Formula & Space group & System & Theory & Result \\
\hline
Mg2Cr5C3 & R-3m, no. 166 & - & r²SCAN & formation energy per atom 0.12 eV/atom \\
BeSi2O5 & P-1, no. 2 & - & HSE06 & calculated direct band gap 7.74 eV \\
LaLuMgIn & F-43m, no. 216 & - & r²SCAN & shear elastic modulus 27 GPa; modulus of elasticity in tension 69 GPa \\
Ta2WMn5Al & Imma, no. 74 & - & r²SCAN & largest local moment 2.63 μB; magnetization 0.00 T; magnitude of the spin polarisation of the Fermi-level density of states 0.00 % \\
U2TiC2 & C2/m, no. 12 & - & r²SCAN & crystallographic density Dx 13.30 g/cm^3; signed distance to the hull of all other phases (positive above) 76 meV/atom; cohesion energy 6.64 eV/atom; DOS at the Fermi level 0.96 per eV per atom \\
NiVTeS3 & P-1, no. 2 & - & r2SCAN+rVV10 & formation energy per atom -0.65 eV/atom \\
Ba2Ru2ZnSb4 & P-4m2 & - & r²SCAN & V/N 26.8 A^3/atom \\
Mn2AlC & R-3m, no. 166 & double counting: fixed, bands: r2scan, kelvin: 600 & r2SCAN+DMFT at 600 K with a fixed double counting & magnetic-ion PDOS normalized to the total DOS at the poorer DMFT gap edge (0 when the gap is absent or determined by a wide band) 0.00 % \\